Q: What does r²SCAN+U+rVV10 give for Co$_2$HfSnO$_6$ (cobalt hafnium tin oxide) [Pba2]?
A: The density ρ is 7.31 g/cm^3 and the E$_{compound}$ − E$_{competing}$ phases is 41 meV atom⁻¹.

Q: What does r2SCAN meta-GGA give for intermetallic KTiCd$_5$ [P1]?
A: The cell volume per atom is 25 Å^3/atom.

Q: What does r2SCAN meta-GGA give for In$_2$Na$_7$IO$_{10}$ [C2/m]?
A: The density ρ is 4.54 g/cm^3, the E$_{compound}$ − E$_{competing}$ phases is 52 meV atom⁻¹ and the E$_{coh}$ is 3.68 eV atom⁻¹.

Task: estimate the r2SCAN meta-GGA result for MnAlSi2 [P21/c].
Answer: density ρ 4.21 g/cm^3, E$_{compound}$ − E$_{competing}$ phases 44 meV atom⁻¹ and E$_{coh}$ 4.23 eV atom⁻¹

Task: estimate the r2SCAN meta-GGA result for corundum-type Ta$_2$Mg$_4$O$_9$ [P$\bar{3}$c1].
Answer: magnetization M 0.0 μ_B/atom

Task: estimate the r²SCAN+rVV10 result for CuBiSb$_2$ (copper bismuth antimonide) [P$\bar{3}$].
Answer: cell volume per atom 27 Å^3/atom

Task: estimate the HSE06 under pressure (with r²SCAN's cells and pressures) result for Rb4K2CdP2Te [R-3m].
Answer: dE_g/d ln V of the lowest direct gap (HSE06) -2.77 eV

Task: estimate the r2SCAN meta-GGA result for a (0001)-oriented surface of MnCr$_2$VTe$_6$ (manganese chromium vanadium telluride) [R$\bar{3}$].
Answer: surface energy 0.5 J m-2

Q: What does DFT (PBEsol) give for Mn$_2$MoGe (manganese molybdenum germanide) [Fm$\bar{3}$m]?
A: The magnetization M is 0.0 μ_B/atom.

Q: What does r2SCAN meta-GGA give for Mg$_3$NbO$_4$ (magnesium niobium oxide) [I$\bar{4}$3m]?
A: The cell volume per atom is 10 Å^3/atom.

Task: estimate the r2SCAN meta-GGA result for FeNb5O14 [P1] (remark: the magnetic order is undecided).
Answer: magnetization M 0.1 μ_B/atom

Q: What does r²SCAN+U give for GaV2O4 [P2/c]?
A: The formation energy is -2.4 eV atom⁻¹.

Task: estimate the r2SCAN meta-GGA result for CuSc3O5 [P63/mmc].
Answer: cell volume per atom 11 Å^3/atom

Q: What does r²SCANh give for CoCr$_4$Te$_8$ (cobalt chromium telluride) [P$\bar{3}$m1]?
A: The cell volume per atom is 25 Å^3/atom.

Q: What does r2SCAN meta-GGA give for Sr2HfZn [I4/mmm]?
A: The magnetization M is 0.0 μ_B/atom.

Task: estimate the r²SCAN+rVV10 result for In$_2$SiS$_5$ [C2/m].
Answer: magnetization M 0.0 μ_B/atom

Task: estimate the r²SCAN+U result for CdInSnMoO6 [R3].
Answer: density ρ 7.12 g/cm^3

Q: What does r²SCAN+rVV10 give for Al2SeF4 [P21]?
A: The density ρ is 3.22 g/cm^3, the E$_{compound}$ − E$_{competing}$ phases is 57 meV atom⁻¹ and the E$_{coh}$ is 5.12 eV atom⁻¹.

Q: What does r2SCAN meta-GGA give for CuHfVO$_5$ (copper hafnium vanadium oxide) [P$\bar{1}$]?
A: The formation energy is -2.6 eV atom⁻¹.

Q: What does HSE06 hybrid DFT give for TlPb2O2I [P21/m]?
A: The calculated electronic band gap is 2.9 eV.

Task: estimate the r²SCAN+U result for MnFeVO$_5$ (manganese iron vanadium oxide) [Cmc2$_1$].
Answer: density ρ 3.82 g/cm^3 and E$_{compound}$ − E$_{competing}$ phases 58 meV atom⁻¹

Task: estimate the r²SCAN+U+rVV10 result for Rh$_3$GaFeCu$_3$O$_9$ [P3m1] (remark: the magnetic order is undecided).
Answer: magnetization M 0.0 μ_B/atom

Task: estimate the r2SCAN meta-GGA result for La3Nb2Ge2 [Cmcm].
Answer: formation energy -0.5 eV atom⁻¹

Q: What does HSE06 hybrid DFT give for Li2Tc2N3H [P63/mmc]?
A: The calculated electronic band gap is 0.0 eV.